Calculations on the reaction RuO(Cp)* → Ru(Cp)* + O* on Ru(10-11) with RPBE//rev-vdW-DF2 (remark: this method puts whole depositions too far uphill) yield a ΔEr (each adsorbed species calculated separately) of -0.65 eV. With optB88-vdW//rev-vdW-DF2, we obtain for the elementary step Al(CH3)Cl2* + * → AlCl2* + CH3* on Mo(321) (remark: this method puts whole depositions too far uphill) a ΔEr (each adsorbed species calculated separately) of -0.48 eV.